DFT results

HfI4 adsorbed on the clean Si-Co-Si-terminated CoSi2(111) surface, adsorbed as the whole molecule, 0.91 per square nanometre; r2SCAN+rVV10 (remark: at best metastable, as a reacted form is lower in r2SCAN+rVV10); shortest bond from adsorbate Hf to surface Si 2.97 Å; shortest bond from adsorbate I to surface Si 2.78 Å; shortest bond from adsorbate I to surface Co 2.69 Å; shortest bond from adsorbate Hf to surface Co 2.54 Å; largest Hf-I bond length change, adsorbed minus free molecule 0.448 Å
GaN, interstitial W (W_i), charge +3, spin 1/2, about Cs symmetry, nucleus: W with 5 N at 1.97 to 2.49 Å and 1 Ga at 2.40 Å, part of the defect and with the most spin; PBEsol on HSE06 geometries (remark: transition-metal guests' couplings missed their lab check; the orbital term is left out, and may be large; the isotropic part lacks core polarization); b(¹⁸³W) (hyperfine tensor with A∥ = a + 2b) -28.5 MHz
surface-bound CH3Cl on silicon-terminated NiSi2(111); rev-vdW-DF2; adsorption-induced change in zero-point energy 0.02 eV; total net Bader charge summed over the adsorbate atoms 0.00 e; adsorption-induced work function shift Δφ for a surface area of 1.15 nm² per adsorbate -0.29 eV; maximum harmonic vibrational wavenumber of the adsorbate 3080 cm-1
W (Im-3m), free-standing 0.94 nm diameter [111] nanowire, 12 atoms per repeat; r2SCAN (remark: this method missed its lab check on elements' work functions); WF 4.46 eV
RuAl(110) (clean surface), Cl atom (in BCl2; bonded to B, and to Ru of the surface; one of 2 alike) of reacted BCl3 (split into BCl2 (on Ru) and Cl (on Al and Ru)), surface coverage 1.00 nm⁻²; r2SCAN on r2SCAN+rVV10 geometries (remark: other products may be lower); Q_Bader of Cl (ground state) -0.62 e; Cl Bader charge (core-hole state, incl. hole charge) -0.06 e; screening electrons gained by the adsorbate with the core hole (Bader count, which overstates charge transfer) 0.69
AlN, interstitial Mo (Mo_i), uncharged; HSE06 (remark: from a small supercell, whose images affect the defect strongly); molybdenum–aluminum separation for the 4th to 6th closest neighbouring aluminum atoms 2.43 Å; radial spring constant between molybdenum and the 4th to 6th closest aluminum atoms 7.0 eV/Å²
gaseous Zr(OMe)3(OtBu); PBE0-D3(BJ); smallest Zr-O interatomic distance, central atom to ligand 1.923 Å; longest Zr–O coordination distance at the Zr center 1.926 Å; q_IAO of the central Zr 1.60 e; QTAIM charge on the central Zr 2.65 e
gaseous Mo(CO)2(PH3), name: dicarbonyl(phosphine)molybdenum; CCSD(T)//ωB97X-D3(BJ) (remark: not checked against measurements); vertical IE 7.47 eV; electron affinity (vertical) 0.99 eV; adiabatic electron affinity 1.08 eV; vertical photodetachment energy of the anion 1.07 eV
reaction 3/4 WSi2(s) + WCl6(g) → 7/4 W(s) + 3/2 SiCl4(g); rev-vdW-DF2 (remark: this method missed its lab check, putting depositions too far uphill); reaction energy without zero-point or thermal corrections -2.45 eV; free energy change of the reaction at 200 °C, 1 bar of each gas -2.86 eV; free energy change of the reaction at 300 °C, 1 bar of each gas -2.95 eV; free energy change of the reaction at 400 °C, 1 bar of each gas -3.03 eV
rhombohedral GaInO4Zn (R3m), Ca atom occupying an In lattice site (CaIn), orientationally averaged, ordered configuration, 1×10²⁰ cm⁻³ defects in the -1 charge state, without scattering by free carriers; PBEsol (partly with r2SCAN force constants) + T-matrix and Boltzmann transport (remark: the same calculation in r2SCAN missed its lab check on dopants that give free carriers; the defect's scattering is probably a little low; the real, disordered material conducts heat much less well); κ_lat at 300 K with the defect modeled as a pure force-constant perturbation 21.8 W/m-K
4H-CSi, W atom occupying a Si lattice site (WSi), 4H, Si(k) site, q = +2, free-carrier scattering neglected, directionally averaged; r2SCAN + T-matrix and Boltzmann transport (remark: this method missed its lab check on dopants that give free carriers; the defect's scattering is probably a little low); defect density required to reduce the lattice thermal conductivity by 10% at 300 K 8.2e+17 cm⁻³; defect density required to reduce the lattice thermal conductivity by 50% at 300 K 2.6e+19 cm⁻³
a-SiO2 (4.1 OH/nm²), O atom (in a molecule with no bond to the surface; bonded to C; accepting 2 H bonds from O) of intact adsorbed hexafluoroacetylacetone (enol), surface coverage 0.69 nm⁻²; r2SCAN on r2SCAN+rVV10 geometries (remark: one small patch, and a learned potential made the glass; the surface is metastable, as it has a lower form); Q_Bader of O (ground state) -1.16 e; O Bader charge (core-hole state, incl. hole charge) -0.70 e; screening electrons gained by the adsorbate with the core hole (Bader count, which overstates charge transfer) 0.06
CH3NH* → CH2NH* + H* on the Si-terminated C54-TiSi2(111) surface; optB88-vdW//rev-vdW-DF2 (remark: not checked against measurements); reaction energy for separately adsorbed reactants and products 0.33 eV
attack of H3PO4(aq) that breaks the Si–N bond of Si(NH2)2F-NHSiH3 (a cluster representing silicon nitride), extra explicit waters: 4, etchant: 1 M, mechanism: associative; r2SCAN-D4/SMD//B3LYP-D4 (remark: this method missed its lab check); ΔG(INT3, adduct) vs. separated reactants at 25 °C -62.5 kJ mol⁻¹; relative Gibbs energy of intermediate 4 (adduct, 25 °C, separated reactants taken as zero) -68.0 kJ mol⁻¹; TS5 Gibbs energy minus the sum of the isolated reactant Gibbs energies (2 H transfers, T = 25 °C) -65.5 kJ mol⁻¹; free energy of intermediate 5 (adduct) at 25 °C with respect to the separated reactants -94.6 kJ mol⁻¹; Gibbs free energy of TS6 (Si-N bond cleavage) relative to the separated reactants at 25 °C -61.4 kJ mol⁻¹; free energy of the product complex with respect to the isolated reactants at 25 °C -104.7 kJ mol⁻¹
the gas-phase dissociative electron attachment e⁻ + MoH2F4 → MoH2F3⁻ + F; ωB97M-V//ωB97X-D3(BJ) (remark: not checked against measurements); thermochemical threshold at 0 K 1.34 eV
a-Al2O3/a-InGaZnO4 stack, O atom (bonded to 3 Al at 1.77 to 1.82 Å; 1.4 Å into the amorphous Al2O3 from the interface) in a stack; PBEsol ΔSCF on HSE06 geometries (remark: atoms' shifts narrowly missed their lab check; one small model of the interface; the band offset between the layers probably has the wrong sign); core-level shift (CLS) of O 1s from its mean binding energy at interior sites of the amorphous InGaZnO4 1.22 eV; initial-state contribution to the O 1s core-level shift relative to the mean line inside the amorphous InGaZnO4 -0.17 eV; final-state contribution to the O 1s core-level shift relative to the mean line inside the amorphous InGaZnO4 1.39 eV